At the r²SCAN level, NdPt3Be2 [Pnma] shows a volume of 16.6 Å³ per atom.
At the the study of adsorption in HSE06+D4 (starting from r²SCAN's structures) level, the (11-20) surface of Sr4PbO6 [R-3c] (slab: large) shows an adsorption energy of H by HSE06+D4 of -0.89 eV.